formula, space group, system, theory, remark, result
Ni₈PdFeMn₂, Amm2, "neutral Hᵢ center, cell size N_atoms = 24", HSE, -, DOS near E_F (about ±0.4 eV) 0.182 states/eV per atom; degree of spin polarisation around E_F 4.67 %; net magnetic moment of the simulation cell (spin only) 34.96 μB; largest atomic spin magnetic moment 4.003 μB
La2Pt4Al3Sn, P-4m2, -, r2SCAN-L, -, DOS near E_F (about ±0.4 eV) 0.578 states/eV per atom
VTaSi, Pnma, "Al_Si center, site fraction 1/8", HSE, -, DOS near E_F (about ±0.4 eV) 0.288 states/eV per atom
TaCrGaC, P-3m1, "Se substituting for C (next to 6 Cr), 1 in 8", HISS, -, DOS near E_F (about ±0.4 eV) 0.346 states/eV per atom
InNb₃, Pm3̄n, "vanadium-on-indium substitution, site fraction 1/8", r²SCAN, -, DOS near E_F (about ±0.4 eV) 1.134 states/eV per atom
B2 AlPd, Pm3̄m, "Ga_Pd center, 6.25% Ga substitution", GGA-PBEsol, -, DOS near E_F (about ±0.4 eV) 0.303 states/eV per atom
SnLa₆P₂Se₃, P1̄, -, r2SCAN+SOC, -, DOS near E_F (about ±0.4 eV) 0.359 states/eV per atom
Ni₂MgO₄, C2/m, "Zn_Ni center (site 1 of 3), site fraction 1/8", vdW-DF2, "doubtful: the average over energy may be far from the value at the Fermi level itself, and can even change the other way", DOS near E_F (about ±0.4 eV) 0.298 states/eV per atom